{"compound": "B diffusion along the Σ3(111)[1-10] symmetric tilt GB in bcc Mo", "method": "RPBE", "remark": "the same calculation in r2SCAN missed its lab check", "E_seg relative to the most stable bulk Mo site (negative = bound) [eV]": -2.52}